Q: What does r2SCAN give for an O atom (bonded to 1 In and 3 Zn; to 1 In and 4 Zn without the defect; 2.60 Å from the defect) at interstitial H (charge -1; as H on metal; nearest metals Zn at 1.6 Å, Zn at 1.7 Å, Zn at 2.6 Å, Zn at 2.6 Å and Zn at 2.8 Å) in amorphous indium zinc oxide with an atomic In:Zn ratio of 1:3 (remark: not checked against measurements; a learned potential made the glass; usually not the lowest form at this charge; includes a lasting rearrangement of the glass; without the cell's charged background, about 0.2 eV higher per unit of positive charge; with the core hole its sign may differ)?
A: The initial-state contribution to the O 1s binding energy shift from the average over O atoms in the defect-free film is -0.44 eV and the initial-state chemical shift of the O 1s XPS binding energy from the same atom's defect-free value is 0.04 eV.

Task: estimate the PBEsol on rescaled r²SCAN geometries result for a free-standing [100] nanowire (d = 0.82 nm) of ruthenium aluminide in Pm-3m (12 atoms per repeat, as Al6Ru6) (remark: functionals differ widely on its moments).
Answer: DOS at EF 0.990 states/(eV atom)

Q: What does PBE0-D3(BJ)//ωB97X-D3(BJ) give for the pre-reactive complex for gas-phase ligand exchange between ScCl3 and Al(CH3)3 to form Sc(CH3)Cl2 and Al(CH3)2Cl (singlet) (remark: not checked against measurements)?
A: The relative enthalpy ΔH at 298 K (isolated reactants taken as zero) is -81.6 kJ/mol.

Q: What does PBEsol on r²SCAN geometries give for one impact of a neutral 15 eV He atom on clean W(100) (incident along the normal, on a line that passes 1.16 Å from W at the top and 1.63 Å from W at the top, slab at 0 K, at the moment of the greatest force on the projectile) (remark: not checked against measurements; one trajectory, not a mean)?
A: The potential energy referenced to the undisturbed surface and a distant projectile is 11.20 eV.

Q: What does rev-vdW-DF2 give for NMe3 adsorbed on bare θ-TaN(0001), ending in Ta (coverage 1.12 per nm², intact) (remark: the surface is metastable, as it has a lower form)?
A: The shortest N(adsorbate)-Ta(surface) bond length is 2.44 angstrom.

Q: What does r2SCAN give for a regular O atom near the interface of HfO2/SiO2 on Si(001) (1.3 Å into the amorphous SiO2 from interface 1, the upper (001) face of Si against SiO2, total charge +1, reaction: H in a bond of the channel → H on the interface's O) (remark: one path at one site in one model; not checked against measurements)?
A: The back-reaction barrier, Eb,rev is 1.34 eV.

Q: What does rev-vdW-DF2 give for C2H2* dissociation to CHC* + H* on the Al3Sc(111) surface exposing both Al and Sc (remark: not checked against measurements)?
A: The energy of reaction with all species adsorbed separately is 0.38 eV.

Task: estimate the PBEsol result for the band of the N-H stretch of weakly hydrogen-bonded NH bonded to three Al (one mode per cell) at the reacting site after the step N-H* + SiMe3(NMe2) → N-SiMe3* + HNMe2 on AlN(10-10) passivated with one NH2 group on every outermost Al and one H atom on every outermost N (0.9 nm² cell) (remark: not checked against measurements; the product may have lower forms; rough, from few k-points).
Answer: IR band intensity per simulation cell (sum over both field directions parallel to the surface) 130 km/mol

Task: estimate the transition-state theory on ωB97M-V//r²SCAN+rVV10 result for the reaction O-H* + Hf(NO3)4 → O-Hf(NO3)3* + HNO3 at a full inhibitor layer of acetic acid (bound by AcOH + OH* → C2H3O2* + H2O; 3.4 per nm²) on amorphous SiO2 surface bearing 4.1 OH groups per nm² (1.45 nm² cell, gas at 10 Pa) (remark: not checked against measurements; one patch of a glass that a learned potential made; the slab has a lower form; with estimated vibrations).
Answer: log10 of the net rate per site in s⁻¹ at 150 °C, ignoring competing reactions -6.6, log10 of the net rate per site in s⁻¹ at 250 °C, ignoring competing reactions -4.8 and log10 of the net rate per site in s⁻¹ at 350 °C, ignoring competing reactions -4.6

Q: What does B2GP-PLYP-D3(BJ)//ωB97X-D3(BJ) give for the W(CO)4⁻ + PF3 channel of dissociative attachment to W(CO)4(PF3) in the gas phase (remark: not checked against measurements)?
A: The thermochemical threshold at 0 K is -0.05 eV.

Task: estimate the HISS result for Li on Ga's site in wurtzite GaN in P63mc (net spin 2 μB at charge 0 and 1 μB at charge -1) (remark: such values missed their lab check).
Answer: vertical emission energy for radiative electron capture at charge state 0 2.19 eV, optical ionization energy (vertical) for electron detrapping from charge -1 3.82 eV, Eem^vert (h⁺ capture, initial q = -1) 0.24 eV and vertical photoionisation energy for hole release from charge state 0 1.87 eV

Q: What does HSE06 (relaxed in HSE06) give for interstitial H in amorphous InGaZnO4 (cooled at 3 K/ps) (remark: a learned potential made the glass; not checked against measurements; in r2SCAN it would probably ionise first at some sites)?
A: The spread (1σ) over sites in the smallest single-hop diffusion barrier of H among the cations, charge state -1 is 0.36 eV.

Q: What does r2SCAN give for polar orthorhombic (Pca21) HfO2 with Y on 3.12% of the cation sites and Ta on 3.12% of the cation sites (stress-free, one quasi-random Hf30YTaO64 cell)?
A: The ⟨ε^S⟩, static relative permittivity is 22.0, the static relative permittivity εr along the long axis a at constant strain is 19.5, the low-frequency dielectric constant along [010], clamped cell is 24.1 and the polar-axis (c) static dielectric constant, strain-clamped is 22.4.

Q: What does r²SCAN+rVV10 give for the reaction Al-O + HF → Al-F + H-O of one molecule with one Al-O bond in amorphous Zr2Al2O7 (at one 1.84 Å bond picked for a low transition state, with the attacked Al bonded to 5 O, and the leaving O to 2 Al and 1 Zr at angles of 99° and 106° to the bond) (remark: a learned potential made the glass; other bonds change too; the molecule falls apart with no barrier; the attacked bond doesn't fully break)?
A: The ZPVE contribution to the reaction energy ΔEr (w.r.t. the gas-phase reactant and guest-free glass) is 0.12 eV.

Task: estimate the PBE0-D4//rev-vdW-DF2 result for gaseous SnC3ClH7O in the saturated vapor over solid Sn2(OiPr)2Cl2 (molecular crystal, space group P21/c, 2 formula units per primitive cell) (remark: the same calculation in rev-vdW-DF2 missed its lab check on differences between like compounds; melting and decomposition are ignored; this method overstates metal-organics' vapor pressures, on average over tenfold; the molecule's bonding changes as it leaves the crystal).
Answer: vapor mole fraction yi at P_sat = 1 Torr 6.2e-05

Task: estimate the PBEsol + a wind-force scattering model result for the exchange of a solute Mg atom with a neighboring Rh vacancy in rhodium metal in Fm-3m (2.69 Å jump with fractional vector 0, 0.5, 0.5) (remark: the same calculation in r2SCAN missed its lab check; its sign is often wrong in transition metals).
Answer: electromigration wind-force coefficient K, Z*_wind × ρ, with j parallel to the jump vector (negative = force in the direction of electron flow) 27 μΩ cm